Calculated properties

## gaseous LaCl2(OEt), name: dichloro(ethoxo)lanthanum
ωB97X-D3(BJ) results
charge on the La atom from Hirshfeld population analysis (HPA): 1.00 e
Hirshfeld atomic charge of each Cl: -0.36 e
Hirshfeld charge of the OEt ligand: -0.29 e

## gaseous La(vinyl)3⁻, doublet, anion of: trivinyllanthanum
ωB97X-D3(BJ) results
charge on the La atom from Hirshfeld population analysis (HPA): 0.24 e
least positive Hirshfeld charge on one vinyl ligand: -0.42 e
most positive Hirshfeld charge on one vinyl ligand: -0.40 e
spin population (Hirshfeld) of the lanthanum atom: 0.82
lowest Hirshfeld spin population on one vinyl ligand: 0.03
highest Hirshfeld spin population on one vinyl ligand: 0.08

## gaseous La(NCO)3, name: tris(isocyanato)lanthanum
ωB97X-D3(BJ) results
charge on the La atom from Hirshfeld population analysis (HPA): 1.27 e
Hirshfeld charge on each isocyanato ligand: -0.42 e